Computed values

Compound & Space group & Functional & N 2p orbital occupancy per atom & Occupied N 2p band center relative to the valence band maximum [eV] & H 1s orbital occupancy per atom & Occupied H 1s band center relative to the valence band maximum [eV] & Cd 4d orbital occupancy per atom & Occupied Cd 4d band center relative to the valence band maximum [eV] \\
\hline
C$_{13}$H$_{11}$CdCl$_2$NO$_5$ & P2$_1$ & r2SCAN+rVV10 & 3.5 & -6.71 & 0.6 & -5.97 & 10 & -6.30 \\